clean Mo(110) surface, surface Mo atom (bonded to 10 Mo, and to O of the adsorbate; 0.1 Å above the adsorbate-free surface's top heavy atom; one of 2 alike) beside intact adsorbed (3-aminopropyl)triethoxysilane, coverage 0.65 per nm² by RPBE ΔSCF on r2SCAN+rVV10 geometries (remark: its lab check passed, but had no case like this) => Mo 3d5/2 core-level binding energy relative to E<sub>F</sub> (calibrated against one experimental peak) 227.83 eV, molybdenum 3d5/2 core-electron binding energy shift (ΔCEBE) from the same level in the substrate -0.06 eV